With r2SCAN+rVV10, we obtain for the etch step (*Si)3SiH + H(g) → (*Si)2SiH2 + *Si• (H• breaking the Si-Si back bond) on (111) surface of silicon with one H atop every top-layer Si atom (1.15 nm² supercell) a ZPVE correction to ΔE_rxn (product relative to separated reactants) of 0.19 eV.